DFT results

Formula; Space group; System; Functional; Remark; Result
TiMo3; P21/m; (010) surface, 4.4 Å film; LDA; -; density of states N(E) averaged over approximately EF ± 0.2 eV 1.469 states/eV per atom
ZrTiN; C2/m; (001) surface, 19.7 Å film; HSE12s; -; density of states N(E) averaged over approximately EF ± 0.2 eV 0.602 states/eV per atom
Au3Cu2(001) slab; C2/m; 13.4 Å film; HSE06; -; density of states N(E) averaged over approximately EF ± 0.2 eV 0.249 states/eV per atom
S2Se2SnZr; Cm; free-standing 2D crystal, 2 layers; LDA; -; density of states N(E) averaged over approximately EF ± 0.2 eV 0.193 states/eV per atom
Sc3PdO; -; (100) film, about 9 Å thick (on the ordered crystal's own axes), with Bi for the outermost Sc; PBEsol; -; density of states N(E) averaged over approximately EF ± 0.2 eV 0.665 states/eV per atom
H2V2O5; C2/m; (100) surface, 11.9 Å film; r2SCAN+D3(BJ); -; "density of states N(E) averaged over approximately EF ± 0.2 eV 0.396 states/eV per atom; electron spin polarization in an energy window around EF 100 %; largest atomic spin magnetic moment 1.167 μ_B"
AgCuW; -; (100) thin film, about 11 Å thick, with Au for the outermost Ag; PBEsol; -; density of states N(E) averaged over approximately EF ± 0.2 eV 0.618 states/eV per atom
PdNi5; P-62m; (10-10) surface, 15.1 Å film; PBEsol; -; "density of states N(E) averaged over approximately EF ± 0.2 eV 1.823 states/eV per atom; electron spin polarization in an energy window around EF -84.72 %; largest atomic spin magnetic moment 0.802 μ_B"
Ag5Se(10-10) slab; P-62m; 17.5 Å film; AM05; -; density of states N(E) averaged over approximately EF ± 0.2 eV 0.265 states/eV per atom
CNb2Se2; R-3m; free-standing 2D crystal, 2 layers; r2SCAN+D3(BJ); -; density of states N(E) averaged over approximately EF ± 0.2 eV 0.229 states/eV per atom
IrRu3(10-10) slab; P63/mmc; 9.3 Å film; r2SCAN+rVV10; doubtful; density of states N(E) averaged over approximately EF ± 0.2 eV 1.290 states/eV per atom
MgCu2In; -; (110) film, about 11 Å thick, with Ag for the outermost Cu; HSE06; -; density of states N(E) averaged over approximately EF ± 0.2 eV 0.259 states/eV per atom
FLaPRh(100) slab; P4/nmm; 7.8 Å film; rMS-RPBEl; -; density of states N(E) averaged over approximately EF ± 0.2 eV 0.333 states/eV per atom
Ge2TiZr2(101) slab; P4/mbm; 11.6 Å film; PBEsol; -; density of states N(E) averaged over approximately EF ± 0.2 eV 1.015 states/eV per atom
Hf2Mg3(11-20) slab; R-3m; 6.3 Å film; MS0; -; density of states N(E) averaged over approximately EF ± 0.2 eV 0.722 states/eV per atom
Ga2RuSc4Zn; R-3m; -; r2SCAN; -; density of states N(E) averaged over approximately EF ± 0.2 eV 0.443 states/eV per atom
AuInScZn(110) slab; F-43m; 11.7 Å film; MVS; -; density of states N(E) averaged over approximately EF ± 0.2 eV 0.382 states/eV per atom
HfNb5Ta4(101) slab; P4/mmm; 12.9 Å film; HSE06; -; density of states N(E) averaged over approximately EF ± 0.2 eV 0.915 states/eV per atom
NbV4Pt5; P4/mmm; (101) surface, 10.7 Å film; r2SCAN+SOC; doubtful: the cells may differ in a second way, such as a distortion that only some of them made, so their differences needn't come from the stated change; density of states N(E) averaged over approximately EF ± 0.2 eV 0.925 states/eV per atom
Co5Pd2; C2/m; (001) surface, 15.1 Å film; PBEsol; -; "density of states N(E) averaged over approximately EF ± 0.2 eV 1.105 states/eV per atom; electron spin polarization in an energy window around EF -73.47 %; largest atomic spin magnetic moment 1.909 μ_B"
4H hexagonal Ag; -; -; LDA; -; "density of states N(E) averaged over approximately EF ± 0.2 eV 0.280 states/eV per atom; mean Fermi velocity ⟨vF⟩ 13.46 10⁵ m/s"
Mg3Au2Ag2; R-3m; -; r2SCAN; -; density of states N(E) averaged over approximately EF ± 0.2 eV 0.272 states/eV per atom
Pt4AuCu; P4/mmm; (110) surface, 3.9 Å film; vdW-DF3-opt2; -; density of states N(E) averaged over approximately EF ± 0.2 eV 1.722 states/eV per atom
BiInO2; -; (10-10) thin film, about 9 Å thick (on the ordered crystal's own axes), with Au for the outermost Bi; rev-vdW-DF2; doubtful; density of states N(E) averaged over approximately EF ± 0.2 eV 0.158 states/eV per atom